{"formula": "tetragonal dimolybdenum nitride", "sg": "No. 141", "case": "free-standing [100] nanowire (d = 0.93 nm), 24-atom Mo16N8 repeat unit, axial transport at 300 K", "xc": "PBEsol on rescaled r2SCAN geometries", "remark": "not checked against measurements", "conductance in the ballistic limit [G₀]": 5.40, "ballistic electrical conductance divided by cross-section area [×10¹⁵ S/m²]": 0.628, "ratio of ballistic conductance per cross-sectional area to that of the bulk": 0.658, "electrical conductivity normalized to the bulk value for the same constant relaxation time": 0.514}
{"formula": "unmodified ZrO2(-111) in the monoclinic phase", "case": "ordered monolayer of the phosphonic acid C6H2F5O3P (R-PO(OH)2 → RPO3H* + H*, R = pentafluorophenyl, H* on a surface anion), Γ = 3.38 molecules nm⁻², 3/cell", "xc": "BEEF-vdW on rev-vdW-DF2 geometries", "remark": "not checked against measurements; protons moved, so the layer isn't quite the equation's product", "reaction energy per molecule relative to the uncoated surface and gas-phase molecules (negative = favorable) [eV]": -2.81}
{"formula": "TaN", "sg": "P-6m2", "case": "cleavage through a sheet of Cl on N sites in the (10-10) plane, WC-type structure, 2.95 Cl per nm² or 1 per 4 primitive cells of the plane, neutral cell, cut between atomic planes 1.70 Å apart, with N outermost on one side and Ta on the other", "xc": "r2SCAN+rVV10 on r2SCAN geometries", "remark": "not checked against measurements; r2SCAN probably overstates the clean faces' magnetism; the clean faces are a reconstruction, which may need heat to form", "change in relaxed work of separation per Cl atom (bulk-to-surface segregation energy, negative if embrittling) [eV]": -5.71, "relaxed (W_sep − W_sep,pure)/W_sep,pure [%]": -54.7, "relaxed cleavage energy (sum over both faces) [J/m²]": 2.24}
{"formula": "alpha-alumina", "case": "Ge at the Al position neighboring Zn at the Al position (GeAl–ZnAl), charge +1, spin 1/2, about C1 symmetry, nucleus: Al with 6 O at 1.85 to 1.95 Å, 1.86 Å from the atom with the most spin", "xc": "DD-PBE0 on HSE06 geometries", "²⁷Al nuclear quadrupole coupling constant (NQCC) [MHz]": -1.94, "integrated spin magnetization in the atom's Voronoi volume [electrons]": -0.004}
{"formula": "net deposition reaction MoI4 (g) + 2 Si2H6 (g) -> MoSi2 (s) + 2 SiI2 (g) + 6 H2 (g)", "xc": "rev-vdW-DF2", "remark": "this method missed its lab check, putting depositions too far uphill", "reaction energy (electronic) [eV]": -1.27, "free energy change of the reaction at 200 °C, 1 bar of each gas [eV]": -4.14, "free energy change of the reaction at 300 °C, 1 bar of each gas [eV]": -4.68, "free energy change of the reaction at 400 °C, 1 bar of each gas [eV]": -5.22}
{"formula": "reaction Co(acac)3* → Co(CH3C(O)CHC(CH2)O)(acac)2* + H* on Co/Si-terminated CoSi(100) precovered with 14.1 Si per nm²", "case": "1.56 nm² cell, acac: acetylacetonate", "xc": "harmonic transition-state theory on r2SCAN+rVV10//rev-vdW-DF2", "remark": "the same calculation in rev-vdW-DF2 missed its lab check on clean surfaces' barriers; the surface itself rearranges; the energy of spin polarization is rev-vdW-DF2's; the slab's lower magnetic state isn't used; may be too fast, as any rise to the separated fragments isn't counted", "log10 of the forward rate constant in s⁻¹ at 200 °C": 3.7, "log10 of the forward rate constant in s⁻¹ at 300 °C": 5.5, "log10 of the forward rate constant in s⁻¹ at 400 °C": 6.8, "log10 of the reactive sticking coefficient at 300 °C": -8.3}
{"formula": "surface reaction in which Ir(cod)(Cp)* and O* give Ir(cyclo[CCH2CH2CHCHCH2CH2CH])(Cp)* and OH* on an Ir(211) slab", "case": "cod: 1,5-cyclooctadiene", "xc": "r2SCAN+rVV10//rev-vdW-DF2", "remark": "the same calculation in rev-vdW-DF2 missed its lab check; an adsorbate's ring lies on the surface, and has nearly left its metal; the barrier may be far too high, as the path may not begin at the reactant's lowest pose", "reaction barrier referenced to the separately adsorbed reactants [eV]": 2.61}
{"formula": "Si,Ce co-doped antipolar orthorhombic Pbca ZrO2 with 6.25% Si and 6.25% Ce on the cation sites", "case": "stress-free, Zr28Si2Ce2O64 SQS supercell, one configuration", "xc": "r2SCAN+rVV10", "remark": "not checked against measurements", "E − E_Pca2_1 [meV per formula unit]": 3.7}
{"formula": "bare Ti(0001)", "case": "ordered monolayer of the thiol C18H38S (R-SH → RS* + ½ H2, R = octadecyl), 5.39 molecules per nm², 2 per cell", "xc": "r2SCAN+rVV10 on rev-vdW-DF2 geometries", "remark": "this kind of calculation missed its lab check; r2SCAN+rVV10's magnetism here may be an artefact; such changes were mostly too negative; without spin, though the layer may be magnetic", "work function change upon coating [eV]": -2.38}
{"formula": "am-In2O3", "case": "In atom (neighbours O at 2.05, 2.07 and 2.10 Å; H at 1.75 Å; nearest metal In at 3.40 Å; 1.75 Å from the defect) at interstitial H (charge -1; as H on metal; nearest metals In at 1.7 Å, In at 2.2 Å, In at 2.6 Å, In at 2.8 Å and In at 2.9 Å)", "xc": "r²SCAN", "remark": "such values missed their lab check, which had only other elements; a learned potential made the glass; usually not the lowest form at this charge", "¹¹⁵In quadrupole coupling C_Q (eQV_zz/h) [MHz]": -234, "electric-field-gradient (EFG) asymmetry η": 0.38}
{"formula": "fluorinated monoclinic HfO2(001), with 7.6 bridging F per nm²", "case": "O atom (bonded to O and 2 Hf of the surface) of adsorbed atomic O, coverage 0.95 per nm²", "xc": "HSE06 ΔSCF on r2SCAN+rVV10 geometries", "remark": "its lab check passed, but had no case like this; one of several forms of this termination; the surface is metastable, as it has a lower form; less sure, as electrons probably drifted into a level that the hole pulls down", "binding energy Eb of the oxygen 1s level with respect to the vacuum level of the surface without adsorbates (calibrated to one measured line) [eV]": 538.33, "O 1s core-level shift with respect to the substrate line [eV]": 1.85}
{"formula": "amorphous oxide with a metal composition of In:Ga:Zn = 4:1:1", "case": "O atom (neighbours Zn at 1.90 Å (which has 4 O), Zn at 1.94 Å (4 O), In at 2.07 Å (5 O)), quenched sample no. 6, free of defects, convolved with a 1 eV broadening function, energies calibrated on the observed peak of ZnO", "xc": "r2SCAN with half a core hole", "remark": "such values missed their lab check; a learned potential made the glass", "photon energy at which the O K-edge absorption cross section first reaches 0.25 Mb [eV]": 531.11, "O K-edge XAS centroid (528–548 eV) [eV]": 538.77, "location of the 1st of 3 maxima in the O K-edge absorption cross-section [eV]": 534.4, "photon energy of O K-edge absorption peak 2 of 3 [eV]": 537.4, "O K-edge absorption peak energy (3rd of 3 peaks) [eV]": 544.7}
{"formula": "cubic Sc2O3", "sg": "Ia-3", "case": "Fe on Sc's site, on the 8a site with 6 O neighbours at a mean 2.12 Å", "xc": "r2SCAN with HSE06 band edges", "remark": "less sure for a partly filled d or f shell; a charge may not be stable; the host's gap may be too narrow; this method missed its lab check", "(2+/1+) defect level above the top of the valence band [eV]": 1.23, "(2+/1+) defect level below the bottom of the conduction band [eV]": 4.46, "(1+/0) defect level above the top of the valence band [eV]": 1.42, "(1+/0) defect level below the bottom of the conduction band [eV]": 4.27}
{"formula": "the aqueous cleavage of the Ge-Ge bond of GeH2(GeH3)-GeH3 (a cluster model of germanium) by OH⁻", "case": "1 further explicit water, etchant at 1 mol/L, direct path with no adduct", "xc": "ωB97M-V/C-PCM//B3LYP-D4", "remark": "this method missed its lab check; the change with temperature is unreliable; with so few waters the barrier may be far off; ωB97M-V's barriers for Ge and SiGe are far above those from measured etch rates", "common logarithm of the transition-state theory (TST) rate per bond per second in 1 molar etchant at 80 °C": 0.9}
{"formula": "oxygen on the nitrogen site near the Al2O3/GaN(0001) interface", "case": "1.1 Å into the GaN from interface 2, the N face, (000-1), of GaN against Al2O3, at a site bonded to 1 Al + 3 Ga, Fermi level at the VBM of GaN, against O2 molecules and N2 molecules", "xc": "HSE", "remark": "one site in one model; not checked against measurements", "formation energy (q = +1) [eV]": -4.73, "formation energy (q = -1) [eV]": 3.16}
{"formula": "thermal Ni ALD on Ni(111) with (EtCp)2Ni dosed before (CH3)3CNH2", "case": "doses: 10 Pa for 2 s then 100 Pa for 10 s, with 5 s purges", "xc": "a mean-field microkinetic model on r2SCAN+rVV10//rev-vdW-DF2 (worse than guessing on published processes)", "remark": "this model missed its lab check; the model has no sink for the precursor's carbon, so any that stays limits growth; no growth of Ni, with solid C favoured; that may be false, as this functional puts deposition too far uphill", "net Ni loading per cycle at T = 100 °C [atoms/nm²]": 0.00, "net Ni loading per cycle at T = 200 °C [atoms/nm²]": 0.00, "net Ni loading per cycle at T = 300 °C [atoms/nm²]": 0.00, "net Ni loading per cycle at T = 400 °C [atoms/nm²]": 0.00}
{"formula": "H adatom on free-standing monolayer TiS3", "xc": "rev-vdW-DF2", "remark": "a carrier spreads over the cell; the same atoms are lower as another defect; such values missed their lab check", "(0/1-) defect level above the top of the valence band [eV]": 0.48, "(0/1-) defect level below the bottom of the conduction band [eV]": -0.18, "(0/-1) charge transition level relative to the vacuum level [eV]": -5.10}
{"formula": "hexagonal lanthanum oxide", "case": "N at the O position neighboring N at the O position (NO–NO), charge -1, spin 1/2, on the O site with 6 La at a mean 2.73 Å and the O site with 4 La at a mean 2.39 Å, about Cs symmetry, nucleus: La with 6 O at 2.37 to 2.76 Å and 1 N at 2.75 Å, 2.75 Å from the atom with the most spin", "xc": "DD-PBE0 on HSE06 geometries", "remark": "this charge is never the stable one; the isotropic part lacks core polarization", "isotropic HFCC for lanthanum-139 [MHz]": -20.0, "b(¹³⁹La) (A∥ = a_iso + 2b) [MHz]": -2.19}
{"formula": "a single Bi adatom at a B step (with a triangular microfacet) of Ru(0001)", "xc": "transition-state theory on PBEsol", "remark": "the same calculation in r2SCAN+rVV10 missed its lab check on barriers", "hopping rate per path along the step edge, at its foot, at 25 °C [s⁻¹]": 12000, "hopping rate per path along the step edge, at its foot, at 100 °C [s⁻¹]": 490000, "hopping rate per path along the step edge, at its foot, at 250 °C [s⁻¹]": 3.3e+07, "hopping rate per path along the step edge, at its foot, at 400 °C [s⁻¹]": 3.4e+08}
{"formula": "gaseous CoH(cod)", "case": "name: (1,5-cyclooctadiene)hydridocobalt", "xc": "ωB97M-V//ωB97X-D3(BJ)", "remark": "not checked against measurements; spin-contaminated", "negative-ion vertical detachment energy [eV]": 0.72}
{"formula": "aqueous cleavage of the Ge-Ge bond of GeH-Ge at a corner of a ten-atom cage cut from germanium and capped with H, as on a (111) face (a cluster model of germanium) by HF", "case": "1 M etchant, +3 explicit H2O, dissociative route", "xc": "LC-ωPBE-D3(BJ)/SMD//B3LYP-D4", "remark": "this method missed its lab check", "G(reactant complex) − G(separated reactants) at 25 °C [kJ/mol]": 22.9, "Gibbs energy of the first transition state relative to the separated reactants (Ge-Ge breaks and H transfer, 25 °C) [kJ/mol]": 178.1, "Gibbs energy of the reaction intermediate referenced to the infinitely separated reactants (after bond scission, with no group in its place, 25 °C) [kJ/mol]": 157.0, "ΔG‡(TS2) with respect to the separated reactants for Ge–F bond formation at 25 °C [kJ/mol]": 178.7, "Gibbs free energy of the product complex relative to the separated reactants at 25 °C [kJ/mol]": 48.6}
{"formula": "F-43m BP with [Ge_B] = 1.3×10²¹ cm⁻³ (3.12% of B sites)", "case": "non-SOC calculation, ordered array of neutral impurities, host at its undoped r2SCAN lattice constants", "xc": "HSE06 on r2SCAN geometries", "remark": "this method missed its lab check", "calculated Eg(charged) − Eg(neutral) for the undoped host with as many extra electrons in jellium [eV]": -0.033, "m*e,opt of the undoped host at matched carrier density with jellium compensation [m0]": 0.407, "unscreened free-carrier plasma energy of the undoped crystal with as many electrons and a uniform neutralising background [eV]": 2.13}
{"formula": "hydroxylated (101) face of α-cristobalite SiO2 with 4.9 OH nm⁻² present as single silanols", "case": "band of the bend of OH bonded to Si (mixed with the bend of CH bonded to two C and Hf; one mode per cell) at the reacting site after the step O-Hf(C5H5)2Cl* + H2O → O-Hf(C5H5)2(OH)* + HCl (earlier: HfCp2Cl2 binds at O-H and loses Cl as HCl), computational cell 1.6 nm² in area", "xc": "r2SCAN+rVV10", "remark": "the product may have lower forms", "band composition (share of the assigned motion) [%]": 39}
{"formula": "amorphous In-Ga oxide (In:Ga = 1:2)", "case": "In atom (with a share of the trapped electrons; neighbours O at 2.13, 2.16, 2.16 and 2.17 Å; nearest metal In at 3.06 Å; 2.77 Å from the defect) at interstitial H (charge -1; as a hydroxyl; nearest metals Ga at 2.4 Å, In at 2.8 Å, Ga at 2.9 Å, Ga at 3.1 Å and Ga at 3.4 Å)", "xc": "HSE06 on r2SCAN geometries", "remark": "such values missed their lab check, which had only other elements; a learned potential made the glass; metals trap two of the electrons, and in HSE06 such forms are almost never as stable as charge +1; the sign means little, as η is near 1", "¹¹⁵In quadrupole coupling C_Q (eQV_zz/h) [MHz]": 161, "electric-field-gradient (EFG) asymmetry η": 0.93}
{"formula": "sellaite (magnesium fluoride)", "case": "interstitial Au atom (Au_i)", "xc": "DD-RSH-CAM", "remark": "a lower state may be missing; the guest may have taken a host atom's site; this method missed its lab check on levels", "no-phonon line energy for electron trapping by the defect in charge state +2 [eV]": 8.21, "relaxation energy E_rel (electron capture, initial charge +2) [eV]": 2.20, "average phonon energy ⟨ħω⟩ for electron trapping at a defect of charge +2 [meV]": 62, "HR factor S, lower limit (e⁻ capture, charge state +2)": 35.5, "classical ΔEb for nonradiative electron capture at charge +2 [eV]": 4.09, "Eem (radiative e⁻ capture, initial charge +2) [eV]": 6.01}
{"formula": "Ge(111):H (1 H per top Ge)", "case": "etch step (*Ge)GeF3 + HF(g) + H2O(g) → *GeH + GeF4(g) + H2O(g) (HF breaking the last Ge-Ge back bond, with H2O as the proton's relay; once the site has reacted with 2 HF), simulation box with 1.25 nm² in-plane area", "xc": "rev-vdW-DF2//r2SCAN+rVV10", "remark": "r2SCAN+rVV10 missed its lab check on barriers; a barrierless path may exist; a lower path may exist; other bonds change too", "intrinsic activation barrier (referenced to the adsorbed reactants) [eV]": 1.95, "transition-state energy relative to the separated reactants [eV]": 1.00}
{"formula": "diamond cubic silicon", "sg": "No. 227", "case": "substitutional Zn dopant neighboring a substitutional Zn dopant (ZnSi–ZnSi), spin-polarized, total moment 2 μB at charge state 0 and 1 μB at charge state -1", "xc": "HSE", "remark": "the spin is unsure; from an extrapolated curve; such barriers missed their lab check, and real ones can be far lower", "classical barrier for hole capture at charge state -1 (configuration-coordinate diagram) [eV]": 0.30}
{"formula": "NiCl2(10-14) with one added NiCl2 unit", "case": "reaction Ni(Me2amd)* + Cl* → NiCl(Me2amd)(g) (Me2amd = N,N'-dimethylacetamidinate) at the added Ni atom (originally bonded to 4 Cl), 1.44 nm² cell", "xc": "rev-vdW-DF2//r2SCAN+rVV10", "remark": "not checked against measurements", "E_des of the etch product [eV]": 1.90}
{"formula": "gaseous SnCp2", "case": "name: bis(cyclopentadienyl)tin", "xc": "binary-encounter-Bethe (BEB) theory on G0W0 levels//ωB97X-D3(BJ)", "remark": "this method missed its lab check", "peak electron-impact TICS [Å²]": 29.7}
{"formula": "RuO2(110) at zero adsorbate coverage", "case": "etch step *OH + *OH → *O + H2O(g) (H2O forming from OH and a neighbouring OH; once the site has reacted with 2 HF), periodic surface cell, 1.18 nm² in area", "xc": "rev-vdW-DF2//r2SCAN+rVV10", "remark": "not checked against measurements; a better way to the gas may need less; its electronic state is in doubt; other bonds change too; r2SCAN+rVV10's magnetism here may be an artefact", "desorption energy (E_des) of the gas-phase product [eV]": 2.08}
{"formula": "aqueous conversion of [Cu(C4H2O4)(H2O)2]⁻ (T-shaped, singlet, ligand bound by 1 carboxyl O) to [Cu(C4H3O4)(OH)]⁻ (linear, singlet, ligand bound by 1 carboxyl O, protonated at carboxyl O)", "case": "balanced by liquid water; ligand, in any protonation state: maleate", "xc": "PBE0-D3(BJ)/SMD//B3LYP-D4 with no outer waters", "remark": "not checked against measurements", "standard Gibbs energy change (ΔG°, 25 °C) [kJ/mol]": -9.2}
{"formula": "aqueous cleavage of the Si-Si bond of SiH(NH2)2-SiH3 (a cluster model of silicon-rich nitride) by F⁻", "case": "explicit solvation by 3 further H2O, 1 mol dm⁻³ etchant, by an associative mechanism", "xc": "ωB97M-V/SMD//B3LYP-D4", "remark": "this method missed its lab check", "G(reactant complex) − G(separated reactants) at 25 °C [kJ/mol]": 38.0, "G(TS1) − G(separated reactants) for Si–F formation at 25 °C [kJ/mol]": 41.7, "Gibbs free energy at 25 °C of adduct intermediate Int1 referenced to the infinitely separated reactants [kJ/mol]": 34.3, "free energy of the second transition state (Si–Si bond breaking) with respect to the isolated reactants at 25 °C [kJ/mol]": 53.5, "Gibbs free energy of the second intermediate (bond cleaved, new group on the central atom) relative to the separated reactants at 25 °C [kJ/mol]": 33.9, "Gibbs free energy change at 25 °C from the isolated reactants to the third transition state (transfer of hydrogen) [kJ/mol]": 56.8}